Ga2O3 with an amorphous structure, Ga atom (bonded to 4 O; 3.90 Å from the defect) at an O vacancy holding two H (charge +2; as one H on metal and a hydroxyl; the missing O was bonded to 3 Ga; nearest metals Ga at 1.8 Å, Ga at 1.9 Å, Ga at 2.3 Å, Ga at 3.0 Å and Ga at 3.7 Å) by r²SCAN (remark: not checked against measurements; a learned potential made the glass; without the cell's charged background, about 0.2 eV higher per unit of positive charge; with the core hole its sign may differ) → initial-state Ga 1s binding-energy shift (relative to its element's mean in the defect-free film) 0.55 eV, initial-state Ga 1s binding-energy shift (relative to the same atom without the defect) 0.09 eV
IrCl(CO)3 adsorbed on Ir(111) precovered with 3.9 C2H5 per nm², 1.03 nm² cell by RPBE//rev-vdW-DF2 (remark: the same calculation in rev-vdW-DF2 missed its lab check on clean surfaces; the layer rearranges into a higher form than its reference, and a lower one may exist; an adsorbed state may be short-lived; it may split as it lands) → adsorption energy (negative if bound) 0.18 eV, change in adsorption energy from the clean surface (positive if weaker) 1.74 eV
titanium monosilicide (TiSi) in Pnma, anti-site disordering, Bragg–Williams order parameter 0.75, with 1 for perfect order and 0 for complete disorder, initialized ferromagnetically by LDA on PBEsol geometries (remark: the lattice partly rebuilt itself on relaxing; a cell changed shape, which a film might not allow; relaxed without spin) → density of states at the Fermi level 0.63 states/(eV atom), energy above the perfect crystal 0.289 eV/atom
hafnon (hafnium silicate), defect pair of yttrium substituting for hafnium and antisite silicon on the hafnium sublattice, charge -2, spin 1/2, about C1 symmetry, nucleus: Hf with 8 O at 2.03 to 2.31 Å, 3.45 Å from the atom with the most spin by DD-PBE0 on HSE06 geometries → net spin on the atom (in its Voronoi cell) 0.001 electrons
V_O + H near the Al2O3/GaN(0001) interface, 1.1 Å deep in a-Al2O3 on N-face GaN (000-1), interface 2 by TASK (remark: one site in one model; the passivant doesn't stay bonded at the defect; includes a wider rearrangement of the stack; its depth differs with its charge; the same calculation in HSE06 missed its lab check) → transition level above valence band of GaN (+1/-1) 2.91 eV
the product complex of the gas-phase reaction Hf(N(CH3)2)4 + C6H5OH → Hf(OC6H5)(N(CH3)2)3 + HN(CH3)2, singlet; second reactant: a molecular model of a phenolic hydroxyl; surface modeled: an oxidised carbon mask, or a resist by PBE0-D3(BJ)//ωB97X-D3(BJ) (remark: not checked against measurements) → enthalpy at 298 K relative to the separated reactants -147.1 kJ/mol
step in which adsorbed CCHCH2CHCCHCH2CO and adsorbed O react to give adsorbed CCHCH2CHCCHCHCO and adsorbed OH on Pt(111) by RPBE//rev-vdW-DF2 (remark: not checked against measurements) → reaction energy (each species adsorbed separately) -0.14 eV
initially clean amorphous InGaZnO4 after adsorption of 3.4 HF/nm², removal of one surface atom as InF3(g), 1.16 nm² surface cell by rev-vdW-DF2//r2SCAN+rVV10 (remark: not checked against measurements; a rebuilt layer, which a real surface needn't reach; an upper bound; one patch of a glass that a learned potential made) → removal energy (at the easiest site found, with any ligands taken from the surface) 5.34 eV